Simulation summary

| Compound | System | Method | Remark | Mean N-Ru ICOHP (added N bonded to 1 Al and 2 Ru) [eV] | Mean N-Ru bond order ICOBI (added N bonded to 1 Al and 2 Ru) | Mean N-Al ICOHP (added N bonded to 1 Al and 2 Ru) [eV] | Mean N-Al bond order ICOBI (added N bonded to 1 Al and 2 Ru) |
|---|---|---|---|---|---|---|---|
| N-adsorbed RuAl(110) (θ = 4.0 N/nm², initially adsorbate-free surface) | 1.00 nm² cell | r2SCAN+rVV10 | from a provisional projection; r2SCAN+rVV10's magnetism here may be an artefact | -5.90 | 0.92 | -5.35 | 0.60 |